Within Meep, on r²SCAN+rVV10, HgAgAsO4 [Fdd2] is found to have a WGP extinction ratio at 365 nm of 5.1 dB and a transmittance of the wire-grid polariser at a wavelength of 365 nm of 83 %.

Within DFT (r2SCAN), the (100) Cu5Ti surface [F-43m] is found to have a surface energy σ of 1.74 J/m2.

the (010) RhSr4 surface [Cmce] was studied in r²SCAN+rVV10, where its WF equals 2.63 eV.

chalcopyrite CuBSe2 was studied in DFT (r2SCAN), where its formation energy equals -0.19 eV/atom.

Within DFT (r2SCAN), ilmenite KSbO3 is found to have a magnetization M of 0.00 μB per atom.

Pd6Na2B [Fm-3m] was studied in DFT (r2SCAN), where its bulk elastic modulus equals 117 GPa.

Within DFT (r2SCAN), the (113) CuHfSiAs surface [P4/nmm] is found to have a WF of 4.49 eV.

W2CuYbO8 [P2/c] was studied in r²SCAN+U (remark: the magnetic order is undecided), where its magnetization M equals 0.08 μB per atom.